crystal  space group  case  functional  remark  result
orthorhombic TiSi  Pnma  suspended 0.59 nm diameter [100]-oriented nanowire, Ti6Si6 per period, 12 atoms in total  r2SCAN meta-GGA  this method missed its lab check on elements' work functions; partly reconstructed from the ideal cut; magnetic here, unlike the bulk, perhaps spuriously; counted from a Fermi level inside its gap  Φ 3.73 eV
adlayer of Cp on Ir(111)  -  simulation cell of 1.61 nm² in the surface plane  rev-vdW-DF2  -  surface work function at 4.3 adsorbates/nm² 4.06 eV; mean Bader charge per adsorbate at 4.3 per nm² -0.23 e
CO on Mo(321)  -  simulation cell of 1.11 nm² in the surface plane  rev-vdW-DF2  -  surface work function at 16.2 adsorbates/nm² 6.49 eV; mean Bader charge per adsorbate at 16.2 per nm² -0.53 e
initially clean Rh(111) after adsorption of 12.1 H atoms per nm²  -  lateral cell area of 0.75 nm²  RPBE//r2SCAN+rVV10  its electronic state is in doubt; r2SCAN+rVV10 missed its lab check on level shifts; r2SCAN+rVV10's magnetism here may be an artefact  electron work function 5.04 eV; work function change relative to the unmodified surface 0.06 eV
initially bare Ru(0001), after adsorbing 1.3 S per nm²  -  0.76 nm² cell  rev-vdW-DF2//r2SCAN+rVV10  r2SCAN+rVV10 missed its lab check on level shifts  electron work function 5.25 eV; work function change relative to the unmodified surface 0.02 eV
adlayer of dmap on Cu(111)  -  0.9 nm² cell, dmap: 1-dimethylamino-2-propoxide  rev-vdW-DF2  -  surface work function at 4.4 adsorbates/nm² 3.49 eV; mean Bader charge per adsorbate at 4.4 per nm² -0.58 e
pseudomorphic Pt on Al(100)  -  3 monolayers  r2SCAN+rVV10  -  surface work function 5.86 eV; d_min between first-ML atoms and substrate Al 2.56 Å; unsigned Hirshfeld spin moment per atom in the outermost layer 0.37 μB; d-band center (ε_d) of the topmost layer relative to E_F -2.17 eV
initially clean Al(110) after adsorption of 1.1 Cl atoms per nm²  -  lateral cell area of 0.90 nm²  RPBE//r2SCAN+rVV10  r2SCAN+rVV10 missed its lab check on level shifts  electron work function 4.54 eV; work function change relative to the unmodified surface 0.51 eV